Compound; Symmetry; System; Functional; 3D migration barrier [eV]
Cd3ZnTe4; P-43m, No. 215; migration of the tellurium interstitial, path: the easiest that leads in all three directions; r²SCAN+rVV10 on a learned potential's paths; 0.34
CaSc2O4; Pnma, No. 62; oxygen vacancy migration, ion charge: -2, path: the easiest that leads in all three directions; r²SCAN on a learned potential's paths; 1.45
alpha-SnSe; Pnma, No. 62; selenium vacancy migration, ion charge: -2, path: the easiest that leads in all three directions; r²SCAN+rVV10 on a learned potential's paths; 1.17
SrCrO4; P21/c; Sr migration by the vacancy mechanism, charge: 2, path: the easiest that leads in all three directions; r²SCAN on a learned potential's paths; 1.99